DFT results

Calculations on the (111) facet of PbZrO4 (P2/c, no. 13) with r2SCAN+rVV10 yield a surface energy of 1.27 J/m².
Calculations on the (110) surface of NbPt2 (Immm) with PBEsol yield a surface energy of 2.19 J/m².
Calculations on the (21-31) facet of β-Nb2N with PBEsol yield a surface energy of 2.86 J/m².
Calculations on the (001) facet of NiRhB (Pnma, no. 62) (no spin) with r²SCAN yield a surface energy of 2.18 J/m².
With r²SCAN, we obtain for the (11-20) facet of Ca3Al2O6 (R-3, no. 148) a surface energy of 1.31 J/m².
Calculations on the (111) facet of SmRh3C (Pm-3m, no. 221) with r²SCAN yield a surface energy of 1.74 J/m².
Calculations on the (111) facet of CrSi (P213, no. 198) with r²SCAN yield a surface energy of 2.09 J/m².
Calculations on the (111) facet of B20 RuGe with r²SCAN (remark: may be polar) yield a surface energy of 1.95 J/m².
With r²SCAN, we obtain for the (110) surface of ZrRhBi (F-43m) a surface energy of 1.47 J/m².
Calculations on the (10-17) facet of Mg4HgS5 (R-3m, no. 166) with r2SCAN+rVV10 yield a surface energy of 0.57 J/m².
With r2SCAN+rVV10, we obtain for the (112) facet of In4As3Te (I-42m, no. 121) a surface energy of 0.42 J/m².
With r2SCAN+rVV10, we obtain for the (11-20) facet of Cs2Ga6Ge3Te14 (P-3m1, no. 164) a surface energy of 0.32 J/m².